DFT results

- La2IrRu2Ni (space group #12): DFT-r2SCAN ΔE_f -0.39 eV per atom
- KGeF2I (space group #11): DFT-PBEsol ΔE_f -1.95 eV per atom
- Ta3Nb4Rh (space group #123): optB88-vdW (remark: doubtful: it includes the strain energy of another functional's geometry) ΔE_f -0.13 eV per atom
- AgPbI3 (space group #36): PET-OMAD-S+D3(BJ) (machine-learned potential) ΔE_f -0.67 eV per atom